First-principles data

Task: estimate the PET-OMat-S (machine-learned potential) result for ZnWNb₂ (space group P4/mmm).
Answer: C44 66.93 GPa, Poisson's ratio (Voigt–Reuss–Hill average) 0.323, vL (polycrystal) 4.955 km s⁻¹, transverse acoustic velocity vT in polycrystalline form 2.531 km s⁻¹ and elastic Debye temperature θD 329.4 K

Q: What does AM05 give for Mg₇S₂Se₃Te₂ (space group R3m)?
A: The reciprocal of the direction-averaged inverse hole effective mass is 0.498 mₑ.

Q: What does DFT-LDA give for LaY3Fe4C4 (space group I4mm)?
A: The calculated energy band gap is 0.00 eV.

Q: What does BEEF-vdW give for SnNiAg₂S₄ (space group Fmm2)?
A: The net magnetization is 0.00 μB per atom.

Task: estimate the r²SCAN result for Ir2ZnGa (space group P4/mmm).
Answer: electronic density of states near the Fermi level (within about 0.2 eV) 0.199 states/eV per atom, avg. Fermi velocity vF 10.80 10⁵ m/s, direction-averaged Drude plasma frequency 6.875 eV, in-plane Drude plasma frequency 6.958 eV, Drude plasma energy ħω_p along the c axis 6.705 eV and ρ × λ (directional average) 11.16 10⁻¹⁶ Ω m²

Task: estimate the r²SCAN result for Cd₂NH (space group R3̄m).
Answer: volume 13.6 Å³/atom

Q: What does HSE give for Y2CrN (space group C2/m)?
A: The volume is 20.8 Å³/atom.

Q: What does GGA-PBEsol give for Na₃TeF (space group Pm3̄m) (+3.6% [111] uniaxial strain)?
A: The volume is 20.7 Å³/atom.

Q: What does rev-vdW-DF2 give for LaPtZn (space group P-6m2)?
A: The electronic density of states near the Fermi level (within about 0.2 eV) is 0.621 states/eV per atom, the avg. Fermi velocity vF is 4.906 10⁵ m/s, the G_Hill is 15.26 GPa, the E_VRH is 43.26 GPa, the C11 is 129.6 GPa and the C12 is 116.5 GPa.

Q: What does GGA-PBEsol give for In₂AlCo₄Ge (space group Pmmm)?
A: The volume is 13.2 Å³/atom.

Task: estimate the PET-MAD-S 1.6 (machine-learned potential) result for AlGa₃N₂As₂ (space group Cm) (remark: without LO-TO splitting).
Answer: highest Γ-point phonon frequency 568 cm^-1

Q: What does MACE-MPA-0 (machine-learned potential) give for CuLaTe₂ (space group Pmma)?
A: The E_f is -0.91 eV per atom.

Task: estimate the GGA-PBEsol result for MoFr₂OBr₅ (space group I4mm).
Answer: E_f -1.46 eV per atom

Q: What does r²SCAN give for CaRh2GaSi (space group I4mm) (at 15 GPa)?
A: The volume is 15.7 Å³/atom.

Q: What does PET-OMAD-S (machine-learned potential) give for Zn₃HgS₂Se₂ (space group P3m1)?
A: The min. optical phonon freq. at Γ (imag. as negative) is 27.36 cm^-1, the mean κ_lat (T = 300 K) is 2.410 W/(m·K), the κph(300 K) perpendicular to the c axis is 2.976 W/(m·K), the κph ∥ c at 300 K is 1.277 W/(m·K) and the average κL at 300 K (isotopically pure) is 2.469 W/(m·K).

Q: What does HSE give for Ni₂RuMo (space group I4̄m2)?
A: The E_f is 0.06 eV per atom.